| compound | theory | shortest bond from adsorbate Ru to surface Ru [Å] | longest Ru–C bond in the adsorbed species [Å] | C–H bond distance in the adsorbate [Å] | C–C bond distance in the adsorbate [Å] |
|---|---|---|---|---|---|
| Ru(CH2CHCH2) adsorbed on Ru(0001) | rev-vdW-DF2 | 2.33 | 2.21 | 1.09 | 1.42 |